Simulation summary

| Crystal | Space group | Case | Functional | Result | experiment |
|---|---|---|---|---|---|
| CdNi2Br6 | C2/m | sheet, 2 layers | DFT-LDA | largest spin moment on one atom 1.332 μB | - |
| Ba<sub>3</sub>Sr<sub>2</sub>Al<sub>9</sub> | R3m | - | LAK | density of states within about 0.4 eV of the Fermi level 0.401 states/eV per atom | - |
| Li<sub>2</sub>MgMn<sub>3</sub>O<sub>8</sub> | R-3m | neutral Li vacancy, 28-atom simulation cell | vdW-DF | computed widest gap near the Fermi level 0.801 eV; computed gap between filled and empty levels 0.000 eV | - |
| MgZnGeSiN<sub>4</sub> | P1 | - | r2SCAN meta-GGA | hole mass (harmonic mean over directions) 1.356 m_e; energy of mixing from Zn2GeSiN4 and Mg2GeSiN4 in the P21 structure -2.559 meV/atom | - |
| Bi<sub>2</sub>Te<sub>3</sub> | R-3m | - | PBE+D3(BJ) | lattice constant a 4.387 Å; lattice constant c 30.20 Å; density 7.923 g/cm³; mean distance to the nearest neighbour 3.104 Å; mean spacing of the layers 10.07 Å | a = 4.383, c = 30.487 Å (hexagonal), density 7.862 g/cm³ (tellurobismuthite, Bi2Te2S type, 298 K, X-ray diffraction) |
| ordered Sn<sub>0.5</sub>Ge<sub>0.5</sub>O<sub>2</sub>(010) slab | Cmmm | 9.8 Å thick layer | GGA-PBEsol | computed smallest direct gap 0.975 eV | - |
| CsNaAu2 | P4/mmm | (110) surface, 5.6 Å film | GGA-PBEsol | electron affinity 2.79 eV | - |
| Lu<sub>2</sub>O<sub>3</sub> | - | thin (0001)-oriented layer, thickness ≈ 12 Å | GGA-PBE | lattice constant a 3.564 Å; mean distance to the nearest neighbour 2.222 Å; height between the outermost atoms 9.957 Å | - |
| LaYNb2O8 | C2 | neutral O vacancy (site 1 of 4), 24-atom cell, from the pure elements | SevenNet-0 (machine-learned potential) | formation energy 6.04 eV | - |
| γ-InSe | - | neutral Se vacancy (site 1 of 2), 28-site supercell, μ_Se at the Se-rich limit | r²SCAN+D3(BJ) | formation energy 2.63 eV | - |
| ordered AgCl<sub>0.6</sub>Br<sub>0.4</sub> | Immm | - | GGA-PBEsol | volume 21.2 Å³ per atom | - |
| GeCSi2O8 | C2 | - | r2SCAN meta-GGA | hole mass (harmonic mean over directions) 2.598 m_e; energy of mixing from GeSiO4 and CSiO4 in the C2221 structure 26.63 meV/atom | - |